calcium fluoride hydride(110) in F-43m, thickness t = 5.8 Å / PBE / ionization potential: 4.65 eV
Fe2SbAsS2(010) in Pc, thickness t = 17.4 Å / PBE (remark: doubtful) / ionization potential: 4.75 eV
wurtzite CdTe in P63mc, (10-10) surface, 11.9 Å film / HSE03 / ionization potential: 5.60 eV [measured: CdTe (phase not stated): ionisation energy 5.78 eV (photothreshold)]
SnSi2Ge3(11-20) in P3m1, H-terminated 6.1 Å slab / PBEsol / ionization potential: 4.68 eV
CdI2-type magnesium diiodide in P-3m1, 2D sheet, 3 layers thick / LDA / ionization potential: 6.28 eV
WMo2S6 in Cm, sheet, 2 layers / HSE06@PBE (remark: doubtful) / ionization potential: 5.51 eV
MoSSe in P3m1, 2D sheet, 1L / rev-vdW-DF2 (remark: doubtful) / ionization potential: 5.48 eV
C in Fd-3m, (111) surface, 10.3 Å film, hydrogen-capped / RPBE+D3 / ionization potential: 3.50 eV